Calculated properties

Q: What does r2SCAN molecular dynamics give for the recoil ejection of F from the surface of H-terminated Si(100)-(2×1) (one H per dimer atom) after addition of 3.4 HF per nm² (kick along the outward normal to the F atom, which has 1 F-Si bond to the surface and is outermost, 1.18 nm² cell at 0 K, one trajectory after a recoil of 5.929 eV, the departing fragment being the kicked atoms with any ligands that hung on them, less any that have broken away) (remark: may be off, as the trajectory didn't conserve energy well)?
A: The restoring force on the departing fragment at 7.23 fs is 3.96 eV/Å, the restoring force on the departing fragment at 15.85 fs is 4.05 eV/Å, the restoring force on the departing fragment at 29.35 fs is 4.14 eV/Å and the restoring force on the departing fragment at 113.35 fs is 2.85 eV/Å.

Q: What does DFT-r2SCAN give for a Zn atom (bonded to 4 O at 1.89 to 2.09 Å) in amorphous indium zinc oxide with an atomic In:Zn ratio of 5:1 (sample 7, generated by quenching, no defect introduced) (remark: such values missed their lab check; a learned potential made the glass)?
A: The ⁶⁷Zn quadrupolar coupling constant C_Q is 24.8 MHz and the EFG asymmetry parameter η is 0.61.

Task: estimate the r2SCAN+rVV10 result for perovskite-phase SrTiO3 with Ba occupying 4 of the Sr sites in 8 formula units (one quasi-random cell, (110) film at 0% biaxial strain, space group Cc) (remark: not checked against measurements; for one orientation of the dopants).
Answer: O character of the VBM 0.99, CBM Ti fraction 0.91 and CBM O fraction 0.07

Task: estimate the DFT-r2SCAN result for an O atom (bonded to 1 Ga and 2 Zn; to 1 Ga and 3 Zn without the defect; 3.13 Å from the defect) at interstitial H (charge -1; as H on metal; nearest metals In at 1.8 Å, In at 1.9 Å, Zn at 2.8 Å, Ga at 2.9 Å and Zn at 3.2 Å) in non-crystalline In–Ga–Zn oxide with [In]:[Ga]:[Zn] = 5:1:3 (remark: such values missed their lab check; a learned potential made the glass; usually not the lowest form at this charge).
Answer: ¹⁷O quadrupolar coupling constant C_Q 4.15 MHz and EFG asymmetry parameter η 0.66

Task: estimate the rev-vdW-DF2 result for the band of the Si-O stretch of OH bonded to Si (mixed with the motion of the slab's own bonds; bend of OH bonded to Si; the lower in wavenumber of 2 such; one mode per cell) at the reacting site after the step O-HfI3* + H → O-HfI2* + HI (earlier: HfI4 binds at O-H and loses I as HI) on OH-terminated α-cristobalite SiO2(101) with 4.9 single Si-OH groups per nm² (1.6 nm² surface cell) (remark: the product may have lower forms).
Answer: mean length of the bonds involved in the stretch 1.654 Å

Q: What does r2SCAN+rVV10 give for the band of the antisymmetric Si-C stretch of CH3 bonded to Si (mixed with the rock of CH3 bonded to Si; skeletal bend at Si bonded to two C, N and O; the higher in wavenumber of 2 such; one mode per cell) at the reacting site after the step SiMe2(NMe2)2 → SiMe2(NMe2)* + NMe2* on pristine α-Al2O3(0001) (1.4 nm² surface cell) (remark: other bonds also changed, which the equation doesn't show; the product may have lower forms)?
A: The mean length of the bonds involved in the stretch is 1.839 Å, the longitudinal interatomic force constant (Cartesian IFC) of the bond is 16.1 eV/Å² and the contribution of the assigned motion to the band is 44 %.

Q: What does HSE06 on r2SCAN geometries give for an O atom (bonded to 4 In; 2.89 Å from the defect) at interstitial H (charge -1; as H on metal; nearest metals In at 1.9 Å, In at 1.9 Å, In at 2.5 Å, In at 3.1 Å and In at 3.4 Å) in amorphous indium zinc oxide with an atomic In:Zn ratio of 2:1 (remark: such values missed their lab check; a learned potential made the glass; the structure isn't a minimum in HSE06; usually not the lowest form at this charge; includes a lasting rearrangement of the glass)?
A: The ¹⁷O quadrupolar coupling constant C_Q is -2.19 MHz.

Task: estimate the DFT-r2SCAN result for a Zn atom (bonded to 4 O; 3.48 Å from the defect) at an O vacancy (charge +2; the missing O was bonded to 3 In and 1 Zn; nearest metals In at 2.3 Å, In at 2.3 Å, In at 2.4 Å, Zn at 2.8 Å and Zn at 3.3 Å) in non-crystalline In–Ga–Zn oxide with [In]:[Ga]:[Zn] = 2:1:3 (remark: not checked against measurements; a learned potential made the glass; without the cell's charged background, about 0.2 eV higher per unit of positive charge; with the core hole its sign may differ).
Answer: initial-state Zn 1s core-level binding energy shift relative to the Zn average in the defect-free film 0.17 eV and initial-state Zn 1s core-level binding energy shift relative to the same atom in the defect-free structure 0.02 eV

Q: What does transition-state theory on r2SCAN+rVV10 give for the reaction SbH* → Sb* + H* (decomposition of an adsorbed fragment; the group's H moves to a surface Ge atom that is bonded to its site) bridging neighbouring atoms of two dimers in one row (Ge and Ge) on Ge/Si(001)-2×1 with its top layer made of Ge and nothing else adsorbed (cell area 2.36 nm²) (remark: this method missed its lab check on barriers; a state with two lone dangling bonds may have a lower, spin-polarized form)?
A: The decadic logarithm of the unimolecular rate constant in s⁻¹ for barrier crossing at 400 °C is 8.0, the decadic logarithm of the unimolecular rate constant in s⁻¹ for barrier crossing at 600 °C is 9.1, the decadic logarithm of the unimolecular rate constant in s⁻¹ for barrier crossing at 800 °C is 9.8 and the decadic logarithm of the unimolecular rate constant in s⁻¹ for barrier crossing at 1000 °C is 10.3.

Q: What does DFT-r2SCAN give for interstitial Fe in HfZrO4 (P21) (an ordered alloy)?
A: The nearest-neighbour distance d_NN of Fe (neighbour: O), charge +5 is 1.81 Å, the nearest-neighbour distance d_NN of Fe (neighbour: O), charge +4 is 1.82 Å, the nearest-neighbour distance d_NN of Fe (neighbour: O), charge +3 is 1.84 Å, the nearest-neighbour distance d_NN of Fe (neighbour: O), charge +1 is 1.91 Å, the nearest-neighbour distance d_NN of Fe (neighbour: O), charge -1 is 1.93 Å and the nearest-neighbour distance d_NN of Fe (neighbour: O), charge -2 is 1.89 Å.

Q: What does DFT-PBEsol give for diffusion of Mo along the (10-13)[1-210] symmetric tilt GB in hcp Ru (remark: the same calculation in r2SCAN missed its lab check)?
A: The diffusion activation energy along [1-210], including any defect formation is 3.49 eV, the diffusion activation energy along [30-3-2], including any defect formation is 5.11 eV, the activation energy in the easiest direction minus the bulk value is -2.07 eV and the activation energy in the easiest direction minus the bulk value, plus the segregation energy is -2.34 eV.

Q: What does PBEsol on r2SCAN+rVV10 geometries give for anatase TiO2 with 2 Nd for Ti and 1 O vacancy in 16 formula units (lowest arrangement found, stress-free, space group P1, the ideal anatase cell's axes a ≤ b) (remark: not checked against measurements; the anatase cell is partly reconstructed; functionals give different space groups)?
A: The mean Born dynamical charge of neodymium in the a direction is 4.52 e.

Q: What does HSE06-D3//r2SCAN+rVV10 give for O3 on clean GaSb(110) (adsorbed as the whole molecule, 0.63 per square nanometre) (remark: the same calculation in r2SCAN+rVV10 missed its lab check; at best metastable, as a reacted form is lower in r2SCAN+rVV10; a bond of the surface opens)?
A: The energy of adsorption, negative when adsorption is favorable is -2.23 eV.

Task: estimate the harmonic transition-state theory on rev-vdW-DF2 result for the surface step SiH3CH3* → CH3* + SiH3* on Si-terminated tetragonal WSi2(112) with a preadsorbed Br coverage of 6.4 nm⁻² (supercell area of 1.24 nm²) (remark: this method missed its lab check on clean surfaces' barriers; the layer has a lower arrangement that the search missed; the surface itself rearranges; the layer rearranges into a higher form than its reference, and a lower one may exist; only an estimate, as no saddle converged).
Answer: log10 of the probability of reaction per impinging gas molecule at 300 °C, provided the layer does not block it -23.8

Q: What does DFT-HSE06 give for N on O's site near the interface of amorphous HfO2 on amorphous InGa3Zn2O8 (1.5 Å into the amorphous InGa3Zn2O8 from interface 1, at a site bonded to 2 Ga + 1 Hf) (remark: one site in one model; its depth differs with its charge)?
A: The net magnetic moment (spin only) in charge state +4 is 1 μ_B, the minimum bond length at the N atom (N–O bond), charge state +4 is 1.160 Å, the q_IAO(N), charge state +4 is 0.13 e and the largest Hirshfeld-projected spin on any one atom, an N atom, charge state +4 is 0.61 μ_B.

Q: What does detailed balance with unit sticking on optB88-vdW//rev-vdW-DF2 give for Ni(iPr-dad)2 adsorbed on Al-terminated NiAl(100) (iPr-dad: 1,4-diisopropyl-1,4-diazabutadiene) (remark: the same calculation in rev-vdW-DF2 missed its lab check on binding energies)?
A: The log10(k_d/s⁻¹) for desorption at 200 °C is -10.6, the log10(k_d/s⁻¹) for desorption at 300 °C is -5.2 and the log10(k_d/s⁻¹) for desorption at 400 °C is -1.4.

Task: estimate the DFT-r2SCAN result for a Ga atom (bonded to 4 O; 2.39 Å from the defect) at an O vacancy holding one H (charge +1; as H on metal; the missing O was bonded to 2 Ga and 2 Zn; nearest metals Zn at 1.8 Å, Ga at 1.9 Å, Ga at 2.4 Å, Zn at 2.4 Å and Ga at 3.5 Å) in non-crystalline In–Ga–Zn oxide with [In]:[Ga]:[Zn] = 1:3:6 (remark: not checked against measurements; a learned potential made the glass; without the cell's charged background, about 0.2 eV higher per unit of positive charge; with the core hole its sign may differ).
Answer: initial-state Ga 1s core-level binding energy shift relative to the Ga average in the defect-free film 0.38 eV and initial-state Ga 1s core-level binding energy shift relative to the same atom in the defect-free structure 0.36 eV

Task: estimate the RPBE//r2SCAN+rVV10 result for the reaction F* + SiF3* → SiF4 (ligand's removal by a reducing agent's fragment; following SiF4 → SiF3* + F*; the grafted Si is bonded to one Co of the surface) on Co(0001) clean surface (0.84 nm² supercell) (remark: not checked against measurements; includes a rearrangement after desorption).
Answer: energy required to desorb the gaseous product -1.36 eV

Task: estimate the transition-state theory on rev-vdW-DF2//r2SCAN+rVV10 result for the reaction OMe* + H* → MeOH (ligand's removal by adsorbed hydrogen; following MeOH → OMe* + H*) on Pt(111) clean surface (1.07 nm² supercell) (remark: not checked against measurements; its electronic state is in doubt).
Answer: common logarithm of the reaction rate constant over the barrier (s⁻¹) at T = 100 °C 9.3, common logarithm of the reaction rate constant over the barrier (s⁻¹) at T = 200 °C 10.0, common logarithm of the reaction rate constant over the barrier (s⁻¹) at T = 300 °C 10.4 and common logarithm of the reaction rate constant over the barrier (s⁻¹) at T = 400 °C 10.8

Q: What does HSE06 on r2SCAN geometries give for As_Ga at the Ga core of the Lomer edge dislocation in GaAs (gallium(III) arsenide) (F-43m) (Burgers vector 1/2⟨110⟩, line along ⟨110⟩, glide plane (001), core structure: 5/7 ring, one defect per 16.0 Å of line) (remark: not checked against measurements; the crystal between the cell's cores is strongly sheared)?
A: The thermodynamically stable defect charge state at the core, E_F at 47% of the band gap above the VBM is 2 e, the equilibrium charge state q in the bulk for E_F = E_VBM + 47% of E_g is 1 e, the Fermi level above the bulk VBM at which the defect in the bulk changes between charge states +2 and +1 is 0.50 eV and the Fermi level above the bulk VBM at which the defect in the bulk changes between charge states +1 and 0 is 0.86 eV.

Q: What does LAK ΔSCF on r2SCAN geometries give for an In atom (with a share of the trapped electrons; neighbours O at 2.10, 2.21, 2.24, 2.29 and 2.37 Å; nearest metal Ga at 3.10 Å; 2.06 Å from the defect) at an O vacancy (charge 0; the missing O was bonded to 2 In and 1 Ga; nearest metals In at 1.9 Å, In at 2.1 Å, Ga at 2.2 Å, In at 3.6 Å and In at 3.6 Å) in amorphous In-Ga oxide (In:Ga = 2:1) (remark: not checked against measurements; a learned potential made the glass; it may ionize in a larger cell)?
A: The In 3d core-level binding energy shift relative to the In average in the defect-free film is -0.21 eV.

Q: What does DFT-HSE06 give for the complex formed by a B-on-N antisite defect and Mg replacing B in hexagonal boron nitride (at the measured lattice, charge +2, spin 1/2, about Cs symmetry, nucleus: B with 3 N at 1.44 to 1.47 Å, 2.66 Å from the atom with the most spin, mean of 2 alike)?
A: The e²qQ/h for ¹¹B is 3.74 MHz, the EFG asymmetry parameter η is 0.20, the Voronoi atomic spin population ρ is 0.004 electrons, the spin-up minus spin-down s occupation in the atom's PAW sphere is 0.001 electrons and the N_p↑ − N_p↓ in the atom's PAW sphere is 0.002 electrons.

Task: estimate the LAK on r2SCAN geometries result for an O atom (bonded to 2 In and 2 Zn; 2.86 Å from the defect) at an O vacancy (charge 0; the missing O was bonded to 1 In and 2 Ga; nearest metals Ga at 1.5 Å, Ga at 1.6 Å, In at 2.3 Å, Zn at 2.9 Å and Zn at 2.9 Å) in non-crystalline In–Ga–Zn oxide with [In]:[Ga]:[Zn] = 1:2:1 (remark: such values missed their lab check; a learned potential made the glass; the sign means little, as η is near 1).
Answer: ¹⁷O quadrupolar coupling constant C_Q -1.99 MHz

Q: What does r2SCAN on rescaled PBEsol geometries give for a freestanding [111]-oriented nanowire, 1.47 nm in diameter, of CoAl (cobalt monoaluminide) (Pm-3m) (Al37Co37 per period, 74 atoms in total) (remark: this method missed its lab check on elements' work functions)?
A: The workfunction ϕ is 4.73 eV.